According to DFT-HSE06, a neutral P vacancy (site 3 of 8) in In2Ga5AlP8 (P3m1) (48-atom cell, from the pure elements) (remark: doubtful: it includes the strain energy of another functional's geometry) has a formation energy of 2.2 eV. According to PET-OMat-S (machine-learned potential), a neutral S interstitial in GeBi4S7 (Cm) (36-atom cell, from the pure elements) (remark: doubtful: it includes the strain energy of another functional's geometry) has a formation energy of 1.1 eV. According to DFT-PBEsol, a neutral In vacancy defect in YScInN3 (No. 44) (30-atom cell, μi = μi(pure element)) has a formation energy of 4.9 eV. At the DFT-PBEsol level, a neutral Pb-on-Sn antisite in Pb3SnS4 (P-1) (32-atom cell, from the pure elements) shows a formation energy of -0.2 eV. At the DFT-PBEsol level, a neutral Hg vacancy in beta-Hg (32-atom cell, μi = μi(pure element)) shows a formation energy of 0.3 eV. At the MACE-MPA-0 (machine-learned potential) level, a neutral Y vacancy defect (site 1 of 3) in Y5Sc3As8 (No. 166) (32-atom cell, μi = μi(pure element)) shows a formation energy of 5.6 eV. At the DFT-r2SCAN level, a neutral S vacancy defect in Cu2InAlSSe3 (No. 1) (40-atom cell, μi = μi(pure element)) shows a formation energy of 3.2 eV. According to DFT-r2SCAN, neutral antisite In on the P sublattice (next to 1 P) in InGaP2 (No. 166) (32-atom cell, μi = μi(pure element)) (remark: doubtful) has a formation energy of 1.6 eV. At the DFT-HSE06 level, a neutral Sb vacancy in ZrNbSb (I4/mmm) (30-atom cell, from the pure elements) (remark: doubtful: it includes the strain energy of another functional's geometry) shows a formation energy of 4.8 eV. At the DFT-PBEsol level, neutral O at an interstitial site in BaCu (No. 166) (in the barium-rich limit, using a cell of 28 atoms) shows a formation energy of -4.4 eV. At the r2SCAN+SOC level, a neutral Pd vacancy (8-fold site) in PtPd3In4 (R-3m) (32-atom cell, from the pure elements) (remark: doubtful: it includes the strain energy of another functional's geometry) shows a formation energy of 1.0 eV. At the PET-OMat-S (machine-learned potential) level, neutral antisite Ba on the Al sublattice in BaMnAl3 (No. 221) (40-atom cell, μi = μi(pure element)) shows a formation energy of 2.8 eV.